Simulation summary

Formula & Symmetry & Method & Remark & net magnetization [Bohr magnetons per atom] \\
\hline
hexagonal Nb2VCo & #187 & r²SCAN & - & 0.0 \\
orthorhombic Li3MnO4 & #31 & r²SCAN & the magnetic order is undecided & 0.0 \\